crystal  space group  system  method  remark  result
Se4Ta  P4/mcc  -  MACE-MPA-0 (machine-learned potential)  -  V/N 23.0 Å3/atom
1T-HfTe2  P-3m1  Ni substituting for Hf, 1 in 9  OFR2  doubtful: it includes the strain energy of another functional's geometry  energy of substitution 3.15 eV
ordered SrGa0.5Al3.5  P-4m2  neutral aluminum-on-gallium antisite defect (Al_Ga), relative to the pure elements, supercell of 40 atoms  r²SCAN+SOC  -  formation energy 0.21 eV
chalcopyrite-type P2SnZn  -  zinc-site arsenic (As_Zn), 1/8 substitution  HSE  -  theoretical occupied-unoccupied gap 0.000 eV
B4Fe  P6_3/mmc  boron-site gallium (Ga_B) (7-fold site), 1/32 substitution  GGA-PBEsol  -  density of states within about 0.4 eV of the Fermi energy 0.348 states/eV per atom; spin polarization ratio near the Fermi energy -1.53 %
Au2BaGeTe4  I222  germanium-site tin (Sn_Ge), 1/4 substitution  GAM  doubtful: it includes the strain energy of another functional's geometry  energy of substitution -0.21 eV
CuGa2Sc2  P4/mbm  neutral scandium vacancy (V_Sc), 30 atoms per supercell  r²SCAN+SOC  -  density of states within about 0.4 eV of the Fermi energy 0.653 states/eV per atom
AgCdCsTe2  I-4m2  tellurium-site bismuth (Bi_Te), 10% Bi-doped  GGA-PBEsol  -  total spin magnetic moment of the cell 0.904 μ_B; highest spin moment of any atom 0.183 μ_B
CdPb2Se2Te  P-3m1  neutral cadmium vacancy (V_Cd), relative to the pure elements, supercell of 24 atoms  MACE-MPA-0 (machine-learned potential)  -  formation energy 1.46 eV
CaCrO3  Pnma  (001) surface, 7.8 Å film  MACE-MPA-0 (machine-learned potential)  not the ground state  specific surface energy 0.82 J/m^2
Ru2RhCoAl4  R-3m  neutral Al-on-Rh antisite, 32-atom cell  r²SCAN  -  density of states within about 0.4 eV of the Fermi energy 0.290 states/eV per atom
Mo2Ti2V  -  (0001) thin film, thickness: approx. 14 Å, indexing: ordered cell, substitution: Sc for outermost Ti  HSE  -  E_vac − EF 2.81 eV
Mo3SSe7W  Pm  molybdenum-site antimony (Sb_Mo) (site 1 of 3), 1/12 substitution  SOGGA11  doubtful: the moment doesn't fit the electron count, so bands are partly filled on this k-mesh  total spin magnetic moment of the cell 0.776 μ_B; highest spin moment of any atom 0.149 μ_B
S2Ta  R-3m  tantalum-site nickel (Ni_Ta), 1/8 substitution  GGA-PBEsol  -  density of states within about 0.4 eV of the Fermi energy 0.510 states/eV per atom; total spin magnetic moment of the cell 0.000 μ_B; highest spin moment of any atom 0.000 μ_B
Ti2Ta2C3  P-1  -  HSE  -  V/N 11.9 Å3/atom
Hf3O12Sr4Zr  P-1  strontium-site potassium (K_Sr) (site 2 of 2), 1/8 substitution  GGA-PBEsol  doubtful: the moment doesn't fit the electron count, so bands are partly filled on this k-mesh  total spin magnetic moment of the cell 0.666 μ_B; highest spin moment of any atom 0.051 μ_B